Crystal  Functional  Remark  Insulator density [g/cm³]  Insulator's optical permittivity
amorphous Be0.5Hf0.5O1.29N0.14 on 4H-SiC  DFT (r2SCAN)  a learned potential made the glass  7.208  3.934
amorphous Ge0.7Hf0.3O1.71N0.19 on an InP substrate  DFT (r2SCAN)  a learned potential made the glass; this method failed its lab check  5.287  3.266
amorphous Lu0.6Si0.4O1.7 on a GaN substrate  DFT (r2SCAN)  a learned potential made the glass  6.482  3.036
amorphous SiO2 on InGaAs2  DFT (r2SCAN)  a learned potential made the glass; this method failed its lab check  2.308  2.179
amorphous Hf0.9La0.1O1.95 on a Si substrate  DFT (r2SCAN)  a learned potential made the glass; this method failed its lab check  8.592  4.111
amorphous Ga0.8Si0.2O1.37N0.15 on a GaN substrate  DFT (r2SCAN)  a learned potential made the glass  4.285  3.164
amorphous Hf0.7Al0.3O1.85 on a 4H-SiC substrate  DFT (r2SCAN)  a learned potential made the glass  7.587  3.760
amorphous Hf0.5Mg0.5O0.91N0.39 on a GaN substrate  DFT (r2SCAN)  a learned potential made the glass  6.970  4.348
amorphous Ga0.8Hf0.2O1.6 on a 4H-SiC substrate  DFT (r2SCAN)  a learned potential made the glass  5.862  3.481
amorphous P0.8La0.2O2.3 on a GaN substrate  DFT (r2SCAN)  a learned potential made the glass  2.716  2.275
amorphous Ga0.6Ge0.4O1.7 on a 4H-SiC substrate  DFT (r2SCAN)  a learned potential made the glass  4.129  2.876
amorphous Tm0.8Ti0.2O1.6 on a GaN substrate  DFT (r2SCAN)  a learned potential made the glass  8.023  3.973
amorphous In0.8Hf0.2O1.6 on a 4H-SiC substrate  DFT (r2SCAN)  a learned potential made the glass  7.111  4.251
amorphous Hf0.8Si0.2O2 on a GaN substrate  DFT (r2SCAN)  a learned potential made the glass  7.285  3.510
amorphous La0.9Hf0.1O1.55 on an InAlAs2 substrate  DFT (r2SCAN)  a learned potential made the glass; this method failed its lab check  6.406  4.188
amorphous Ba0.5Ge0.5O1.09N0.27 on a GaN substrate  DFT (r2SCAN)  a learned potential made the glass  4.748  3.247
amorphous Ga2O3 on GaP  DFT (r2SCAN)  a learned potential made the glass; this method failed its lab check  4.987  3.396
amorphous Ga0.9Ti0.1O1.55 on a GaN substrate  DFT (r2SCAN)  a learned potential made the glass  4.865  3.555
amorphous Y0.6B0.4O1.5 on a 4H-SiC substrate  DFT (r2SCAN)  a learned potential made the glass  4.194  3.254
amorphous Ho0.7Ga0.3O1.5 on a 4H-SiC substrate  DFT (r2SCAN)  a learned potential made the glass  7.505  3.637
amorphous SnO2 on 4H-SiC  DFT (r2SCAN)  a learned potential made the glass  6.070  4.115
amorphous Hf0.9La0.1O1.95 on a Si3Ge substrate  DFT (r2SCAN)  a learned potential made the glass; this method failed its lab check  8.592  4.111
amorphous Y0.9La0.1O1.5 on Si  DFT (r2SCAN)  a learned potential made the glass; this method failed its lab check  5.035  3.780
amorphous Si0.6Zn0.4O1.6 on monolayer WSe2  DFT (r2SCAN)  a learned potential made the glass; this method failed its lab check  3.033  2.444
amorphous GaO1.29N0.14 on a Si substrate  DFT (r2SCAN)  a learned potential made the glass; this method failed its lab check  5.039  3.616
amorphous Mg0.6B0.4O1.2 on Si  DFT (r2SCAN)  a learned potential made the glass; this method failed its lab check  2.448  2.427
amorphous Hf0.9Y0.1O1.67N0.19 on a 4H-SiC substrate  DFT (r2SCAN)  a learned potential made the glass  8.732  4.372
amorphous Ga0.9Mg0.1O1.45 on a 4H-SiC substrate  DFT (r2SCAN)  a learned potential made the glass  4.902  3.379
amorphous Hf0.9La0.1O1.95 on a GaAs substrate  DFT (r2SCAN)  a learned potential made the glass; this method failed its lab check  8.592  4.111
amorphous Ti0.6Si0.4O1.45N0.36 on a GaN substrate  DFT (r2SCAN)  a learned potential made the glass  2.805  3.745
amorphous La0.7Y0.3O1.29N0.14 on a SiGe3 substrate  DFT (r2SCAN)  a learned potential made the glass; this method failed its lab check  5.571  4.321
amorphous Hf0.8Al0.2O1.16N0.5 on an InGaAs2 substrate  DFT (r2SCAN)  a learned potential made the glass; this method failed its lab check  8.576  4.804